DFT results

* PdPt₂RhSc₄ [R3̄m, No. 166], point defect Ni_Pt, 1 in every 8 substituted: BEEF-vdW substitutional energy 1.46 eV